First-principles data

[transition-state theory on optB88-vdW//r2SCAN+rVV10] monoclinic HfO2(001) (aminated, bridging NH2: 3.8 nm⁻², bridging OH: 3.8 nm⁻²), reaction MoCl5 → MoCl4* + Cl*, 1.06 nm² cell, gas at 10 Pa (remark: r2SCAN+rVV10 missed its lab check on sticking probabilities; a higher saddle may lie on the way; an unconfirmed saddle; the adsorbed molecule has a nearly broken bond; the product can fall back, so it assumes a further step that takes 1 s; the saddle may be that of another motion; the slab has a lower form; with estimated vibrations): log10 of the net turnover frequency in s⁻¹ at 150 °C, neglecting competing reactions = 0.2, log10 of the net turnover frequency in s⁻¹ at 250 °C, neglecting competing reactions = 0.2, log10 of the net turnover frequency in s⁻¹ at 350 °C, neglecting competing reactions = -1.0, log10 of the net turnover frequency in s⁻¹ at 450 °C, neglecting competing reactions = -2.7
[transition-state theory on rev-vdW-DF2//r2SCAN+rVV10] bare Ru(0001), reaction [C6H17N2Si]* + CoCp2 → C5H5* + [C6H17N2Si]Co(C5H5)* (CoCp2 = bis(cyclopentadienyl)cobalt) at a full inhibitor layer of bis(dimethylamino)dimethylsilane (bound by SiMe2(NMe2)2 → SiC6H17N2* + ½ H2; 1.9 per nm²), 1.57 nm² cell, gas at 10 Pa (remark: not checked against measurements; from a constrained structure, not a true saddle; the final products' energy is unknown; with estimated vibrations): log10 of the net turnover frequency in s⁻¹ at 150 °C, neglecting competing reactions = -25.9, log10 of the net turnover frequency in s⁻¹ at 250 °C, neglecting competing reactions = -21.1, log10 of the net turnover frequency in s⁻¹ at 350 °C, neglecting competing reactions = -17.9